r²SCAN run on InGaZnO4 (IGZO) (space group P2/m, #10), Al-for-Ga substitution complexed with a Sn-for-Ga substitution (Al_Ga–Sn_Ga), Ga and Zn ordered in rows, charge +1 finished: net atomic charge from Bader analysis for one Zn atom 4.4 Å from the center of the defect = 1.33 e, net atomic charge from Bader analysis for one Ga atom 4.9 Å from the center of the defect = 1.93 e
rev-vdW-DF2//r2SCAN+rVV10 run on H-passivated Si(100)-(2×1), each dimer atom bonded to one H, reaction Si-H* + SiMe3Cl → Si-SiMe3* + HCl (ligand exchange on a hydrogen-ended surface), 1.18 nm² cell (remark: not checked against measurements) finished: Ea (relative to the adsorbed state) = 1.72 eV, saddle-point energy relative to the separated reactants = 1.42 eV, barrier for the back reaction of the adsorbed products = 0.67 eV, Ea,overall incl. desorption (largest energy increase from any state to a later one) = 1.72 eV